First-principles data

crystal; symmetry; method; remark; density of electronic states g(E) within roughly 0.2 eV on either side of the Fermi level [states/eV per atom]
NiInSn2; P-6m2; GGA-PBEsol; doubtful; 0.607